bare W(110), Mo(CO)6 adsorbed on a full inhibitor layer of methanethiol (bound by MeSH → CH3S* + ½ H2; 8.1 per nm²), less one molecule per cell,, 1.48 nm² cell by rev-vdW-DF2//r²SCAN+rVV10 (remark: not checked against measurements; the reference layer relaxed to a lower form) => adsorption energy of the intact molecule, negative when bound -0.37 eV
non-crystalline Al2O3 with an areal fluorine density of 7.2 atoms nm⁻², bis(ethylcyclopentadienyl)ruthenium adsorbed on a full inhibitor layer of aniline (bound by aniline → aniline*; 0.9 per nm²), slab cell with a surface area of 1.11 nm² by r²SCAN+rVV10 (remark: not checked against measurements; one patch of a glass that a learned potential made; the slab has a lower form) => adsorption energy of the intact molecule, negative when bound -0.90 eV